r2SCAN run on Ba2MgAg2 [P4/mbm], Mg-site Al, 1/6 substitution finished: lattice parameter a = 8.541 Å, c = 4.577 Å, avg. dopant–NN distance (4 neighbors) = 3.437 Å, relative change in volume per atom = -1.055 %
r2SCAN run on (11-20) SnGe4S3Te2 surface [R3m], 8.1 Å thick film (remark: doubtful: it includes the strain energy of another functional's geometry) finished: surface energy per unit area = 0.1 J m-2